Crystal & Symmetry & Functional & Volume [Å³/atom] \\
\hline
triclinic ScAlBr4Cl2 & No. 2 & PET-OMat-S (machine-learned potential) & 26.7 \\